Simulation summary

Formula  System  Method  Remark  Result
protonolysis reaction BCl₃(g) + (CH₃)₃CNH₂(g) → BCl₂NHC(CH₃)₃(g) + HCl(g)  -  transition-state theory with Eckart tunneling on ωB97M-V//ωB97X-D3(BJ)  this method missed its lab check on rates  log₁₀ of the second-order rate constant (cm³ molecule⁻¹ s⁻¹) in the infinite-pressure limit at 100 °C -15.4; log₁₀ of the second-order rate constant (cm³ molecule⁻¹ s⁻¹) in the infinite-pressure limit at 200 °C -15.3; log₁₀ of the second-order rate constant (cm³ molecule⁻¹ s⁻¹) in the infinite-pressure limit at 300 °C -15.2; log₁₀ of the second-order rate constant (cm³ molecule⁻¹ s⁻¹) in the infinite-pressure limit at 400 °C -15.1
TaF₅ + CH₃C(O)OH → Ta(CH₃C(O)O)F₄ + HF (protonolysis, gas phase)  -  transition-state theory with Eckart tunneling on PW6B95-D3(BJ)//ωB97X-D3(BJ)  the same calculation in ωB97M-V missed its lab check on rates; overstated, as the saddle lies below the reactants  log₁₀ of the second-order rate constant (cm³ molecule⁻¹ s⁻¹) in the infinite-pressure limit at 100 °C -13.1; log₁₀ of the second-order rate constant (cm³ molecule⁻¹ s⁻¹) in the infinite-pressure limit at 200 °C -13.5; log₁₀ of the second-order rate constant (cm³ molecule⁻¹ s⁻¹) in the infinite-pressure limit at 300 °C -13.7; log₁₀ of the second-order rate constant (cm³ molecule⁻¹ s⁻¹) in the infinite-pressure limit at 400 °C -13.8
bimolecular gas-phase exchange WO(CH₃)₃F + Al(CH₃)₃ → WO(CH₃)₄ + Al(CH₃)₂F  -  transition-state theory with Eckart tunneling on ωB97M-V//ωB97X-D3(BJ)  not checked against measurements; a lower saddle may exist; overstated, as the saddle lies below the reactants  log₁₀ of the second-order rate constant (cm³ molecule⁻¹ s⁻¹) in the infinite-pressure limit at 100 °C -12.1; log₁₀ of the second-order rate constant (cm³ molecule⁻¹ s⁻¹) in the infinite-pressure limit at 200 °C -12.8; log₁₀ of the second-order rate constant (cm³ molecule⁻¹ s⁻¹) in the infinite-pressure limit at 300 °C -13.2; log₁₀ of the second-order rate constant (cm³ molecule⁻¹ s⁻¹) in the infinite-pressure limit at 400 °C -13.5
gas-phase oxidative addition Cu(hfac) + SiH2Cl2 → Cu(SiH2Cl)(hfac)Cl  hfac: hexafluoroacetylacetonate  transition-state theory with Eckart tunneling on ωB97M-V//ωB97X-D3(BJ)  this method missed its lab check on rates; needs a change of spin, so may be far slower; may be far slower at low pressure; a path in another spin may be far faster  log10 of the high-pressure-limit rate constant (cm³ molecule⁻¹ s⁻¹) for the triplet pathway at 100 °C -41.7; log10 of the high-pressure-limit rate constant (cm³ molecule⁻¹ s⁻¹) for the triplet pathway at 200 °C -35.9; log10 of the high-pressure-limit rate constant (cm³ molecule⁻¹ s⁻¹) for the triplet pathway at 300 °C -32.1; log10 of the high-pressure-limit rate constant (cm³ molecule⁻¹ s⁻¹) for the triplet pathway at 400 °C -29.4
gas-phase silylation reaction IrCl₃ + SiHCl₃ → Ir(SiCl₃)Cl₂ + HCl  -  transition-state theory with Eckart tunneling on ωB97M-V//ωB97X-D3(BJ)  not checked against measurements; overstated, as the saddle lies below the reactants; strong spin-orbit coupling is left out  log₁₀ of the second-order rate constant (cm³ molecule⁻¹ s⁻¹) in the infinite-pressure limit at 100 °C -9.9; log₁₀ of the second-order rate constant (cm³ molecule⁻¹ s⁻¹) in the infinite-pressure limit at 200 °C -10.8; log₁₀ of the second-order rate constant (cm³ molecule⁻¹ s⁻¹) in the infinite-pressure limit at 300 °C -11.4; log₁₀ of the second-order rate constant (cm³ molecule⁻¹ s⁻¹) in the infinite-pressure limit at 400 °C -11.9
the gas-phase ligand exchange ZnH(C2H5) + SiH4 → ZnH2 + SiH3CH2CH3  -  transition-state theory with Eckart tunneling on PW6B95-D3(BJ)//ωB97X-D3(BJ)  not checked against measurements  log₁₀ of the second-order rate constant (cm³ molecule⁻¹ s⁻¹) in the infinite-pressure limit at 100 °C -30.8; log₁₀ of the second-order rate constant (cm³ molecule⁻¹ s⁻¹) in the infinite-pressure limit at 200 °C -27.1; log₁₀ of the second-order rate constant (cm³ molecule⁻¹ s⁻¹) in the infinite-pressure limit at 300 °C -24.6; log₁₀ of the second-order rate constant (cm³ molecule⁻¹ s⁻¹) in the infinite-pressure limit at 400 °C -22.8
gas-phase abstraction Rh(MeCp)(chd) + OH → Rh(cyclo[CH2CHCHCHCHCH])(MeCp) + H2O  chd: 1,3-cyclohexadiene  transition-state theory with Eckart tunneling on r2SCAN-D4//ωB97X-D3(BJ)  not checked against measurements; in ωB97M-V at 300 °C it's limited by collisions, so only an upper bound; part of the path wasn't followed, so the barrier may be higher; overstated, as the saddle lies below the reactants  log₁₀ of the second-order rate constant (cm³ molecule⁻¹ s⁻¹) in the infinite-pressure limit at 100 °C -9.3; log₁₀ of the second-order rate constant (cm³ molecule⁻¹ s⁻¹) in the infinite-pressure limit at 200 °C -9.2; log₁₀ of the second-order rate constant (cm³ molecule⁻¹ s⁻¹) in the infinite-pressure limit at 300 °C -9.2; log₁₀ of the second-order rate constant (cm³ molecule⁻¹ s⁻¹) in the infinite-pressure limit at 400 °C -9.1
bimolecular gas-phase exchange SnHCl₃ + SiH₄ → SnH₂Cl₂ + SiH₃Cl  -  transition-state theory with Eckart tunneling on ωB97M-V//ωB97X-D3(BJ)  not checked against measurements  log₁₀ of the second-order rate constant (cm³ molecule⁻¹ s⁻¹) in the infinite-pressure limit at 100 °C -33.1; log₁₀ of the second-order rate constant (cm³ molecule⁻¹ s⁻¹) in the infinite-pressure limit at 200 °C -28.9; log₁₀ of the second-order rate constant (cm³ molecule⁻¹ s⁻¹) in the infinite-pressure limit at 300 °C -26.0; log₁₀ of the second-order rate constant (cm³ molecule⁻¹ s⁻¹) in the infinite-pressure limit at 400 °C -24.0
the gas-phase oxidative addition Ru(CH3)Cp(CO) + CH3OH → RuH(CH3O)(CH3)Cp(CO)  -  transition-state theory with Eckart tunneling on r2SCAN-D4//ωB97X-D3(BJ)  the same calculation in ωB97M-V missed its lab check on rates; may be far slower at low pressure  log₁₀ of the second-order rate constant (cm³ molecule⁻¹ s⁻¹) in the infinite-pressure limit at 100 °C -15.9; log₁₀ of the second-order rate constant (cm³ molecule⁻¹ s⁻¹) in the infinite-pressure limit at 200 °C -15.8; log₁₀ of the second-order rate constant (cm³ molecule⁻¹ s⁻¹) in the infinite-pressure limit at 300 °C -15.6; log₁₀ of the second-order rate constant (cm³ molecule⁻¹ s⁻¹) in the infinite-pressure limit at 400 °C -15.5
bimolecular gas-phase exchange RuOF₄ + AlH(CH₃)₂ → RuH(O)F₃ + Al(CH₃)₂F  -  transition-state theory with Eckart tunneling on PW6B95-D3(BJ)//ωB97X-D3(BJ)  not checked against measurements; a far lower saddle may exist; overstated, as the saddle lies below the reactants  log₁₀ of the second-order rate constant (cm³ molecule⁻¹ s⁻¹) in the infinite-pressure limit at 100 °C -9.8; log₁₀ of the second-order rate constant (cm³ molecule⁻¹ s⁻¹) in the infinite-pressure limit at 200 °C -10.6; log₁₀ of the second-order rate constant (cm³ molecule⁻¹ s⁻¹) in the infinite-pressure limit at 300 °C -11.2; log₁₀ of the second-order rate constant (cm³ molecule⁻¹ s⁻¹) in the infinite-pressure limit at 400 °C -11.6
gas-phase ligand exchange In(CH3)3 + Si(CH3)3(N(CH3)2) → In(N(CH3)2)(CH3)2 + Si(CH3)4  -  transition-state theory with Eckart tunneling on ωB97M-V//ωB97X-D3(BJ)  not checked against measurements  log₁₀ of the second-order rate constant (cm³ molecule⁻¹ s⁻¹) in the infinite-pressure limit at 100 °C -35.2; log₁₀ of the second-order rate constant (cm³ molecule⁻¹ s⁻¹) in the infinite-pressure limit at 200 °C -31.6; log₁₀ of the second-order rate constant (cm³ molecule⁻¹ s⁻¹) in the infinite-pressure limit at 300 °C -29.1; log₁₀ of the second-order rate constant (cm³ molecule⁻¹ s⁻¹) in the infinite-pressure limit at 400 °C -27.4
gas-phase silylation reaction SnCl₂ + SiH₂Cl₂ → Sn(SiHCl₂)Cl + HCl  -  transition-state theory with Eckart tunneling on PW6B95-D3(BJ)//ωB97X-D3(BJ)  not checked against measurements  log₁₀ of the second-order rate constant (cm³ molecule⁻¹ s⁻¹) in the infinite-pressure limit at 100 °C -32.5; log₁₀ of the second-order rate constant (cm³ molecule⁻¹ s⁻¹) in the infinite-pressure limit at 200 °C -28.7; log₁₀ of the second-order rate constant (cm³ molecule⁻¹ s⁻¹) in the infinite-pressure limit at 300 °C -26.2; log₁₀ of the second-order rate constant (cm³ molecule⁻¹ s⁻¹) in the infinite-pressure limit at 400 °C -24.4